Ti<sub>2</sub>N/AlGaN<sub>2</sub> (000-1) by r²SCAN with HSE06 band edges (remark: this method failed its lab check) -> Schottky barrier Φ<sub>n</sub> 1.54 eV, Schottky barrier Φ<sub>p</sub> 2.64 eV
Pm-3m LuPd(110) on P3121 AlAsO4(01-12) by r²SCAN+rVV10 with HSE06 band edges (remark: this method failed a lab check: a barrier's change between two metals on one substrate) -> Schottky barrier Φ<sub>n</sub> 0.68 eV, Schottky barrier Φ<sub>p</sub> 5.55 eV